crystal & space group & system & theory & remark & highest-frequency Γ mode without LO–TO splitting [cm-1] \\
\hline
cubic Rh$_2$AuGe & No. 225 & - & SevenNet-0 (machine-learned potential) & without LO-TO splitting & 136 \\
Nb5In3 & Cmmm & - & PET-OMAD-S (machine-learned potential) & without LO-TO splitting & 225 \\
monoclinic Rb$_3$VCO$_8$ & No. 8 & - & PET-MAD-S 1.6 (machine-learned potential) & without LO-TO splitting & 1555 \\
AsCl3 & R-3 & at 4 GPa & rev-vdW-DF2 & without LO-TO splitting & 346 \\
ZrTaPt8 & Cmmm & - & MACE-MPA-0 (machine-learned potential) & without LO-TO splitting & 206 \\
monoclinic Ba$_3$Tl$_2$P$_4$ & No. 15 & - & SevenNet-0 (machine-learned potential) & without LO-TO splitting & 246 \\
Zr2HfRh3 & Immm & - & PET-OMat-S (machine-learned potential) & without LO-TO splitting & 182 \\
rhombohedral BaLaPSe & No. 160 & - & MACE-MPA-0+D3(BJ) (machine-learned potential) & without LO-TO splitting & 224 \\
bromoform (CHBr$_3$) & No. 173 & at 3 GPa & HSE06+D3 & without LO-TO splitting & 3177 \\
La4Zn2Ga & R-3m & - & PBEsol & without LO-TO splitting & 140 \\
monoclinic WAlSe$_4$ & No. 12 & - & PET-MAD-S 1.6 (machine-learned potential) & without LO-TO splitting & 357 \\
cubic tungsten monocarbide & - & - & r2SCAN & without LO-TO splitting & 380 \\
tetragonal Hf$_2$FeIr$_2$NiAl$_2$ & No. 115 & - & PBEsol & without LO-TO splitting & 306 \\
hexagonal Ba$_2$In & No. 189 & - & HSE06 & without LO-TO splitting & 99 \\
hexagonal Hf$_3$Pd$_2$Pb$_3$ & No. 189 & - & PET-MAD-S 1.6 (machine-learned potential) & without LO-TO splitting & 146 \\
monoclinic SnSiSSe$_3$ & No. 11 & - & PET-OMAD-S+D3(BJ) (machine-learned potential) & doubtful: it relaxed to a cell whose proportions differ from the given one's by over 8%; without LO-TO splitting & 422 \\
TaVSi3C5 & P3m1 & - & PET-OMat-S (machine-learned potential) & without LO-TO splitting & 813 \\
trigonal CdHgSSe & No. 156 & -0.8% biaxial strain in the (0001) plane & Stillinger-Weber (force field) & without LO-TO splitting & 360 \\
monoclinic Zn$_2$Pb$_5$S$_5$Se$_2$ & No. 8 & - & SevenNet-l3i5 (machine-learned potential) & without LO-TO splitting & 266 \\
rhombohedral Cd$_4$Be$_3$S$_6$Se & No. 160 & - & PET-MAD-S 1.6 (machine-learned potential) & without LO-TO splitting & 644 \\
orthorhombic IrCo$_2$GeSi$_2$ & No. 38 & - & PET-OMat-S (machine-learned potential) & without LO-TO splitting & 318 \\
tetragonal ordered Sn$_{0.125}$Si$_{0.875}$ & No. 121 & on the lattice of GeSi7 & CHGNet 0.3.0 (machine-learned potential) & without LO-TO splitting & 465 \\
tetragonal PbLaN & No. 129 & - & SG4 & without LO-TO splitting & 461 \\
orthorhombic PbLa$_2$O$_4$ & No. 63 & - & SevenNet-l3i5 (machine-learned potential) & without LO-TO splitting & 479 \\